Computed values

KYTe2 in R-3m; HSE06; electron Fermi-surface complexity factor calculated with the HSE06 hybrid functional 4.6; smallest principal electron effective mass (HSE06) 0.43 m_e; HSE06 electron effective mass along the heaviest direction 0.77 m_e; min[E$_{CB2}$(k) − E$_{CB1}$(k)] for k near the CBM (HSE06) 1.88 eV; assured HSE06 conduction-band complexity factor 4.6; assured m*$_{DOS}$,e (HSE06) 1.39 m_e
Th3N4 in I-43d; HSE06; electron Fermi-surface complexity factor calculated with the HSE06 hybrid functional 2; smallest principal electron effective mass (HSE06) 0.63 m_e; HSE06 electron effective mass along the heaviest direction 0.63 m_e; min[E$_{CB2}$(k) − E$_{CB1}$(k)] for k near the CBM (HSE06) 0.00 eV; assured HSE06 conduction-band complexity factor 2; assured m*$_{DOS}$,e (HSE06) 0.99 m_e